DFT results

At the TASK level, N on O's site with added H near the interface of amorphous Al2O3 on bixbyite In2O3(001) (7.2 Å into the bixbyite In2O3 from interface 1) (remark: one site in one model; the passivant doesn't stay bonded at the defect; an unsure charge correction; the same calculation in HSE06 missed its lab check) shows a position of the +4/0 defect level above the bixbyite In2O3 valence band maximum of 0.47 eV.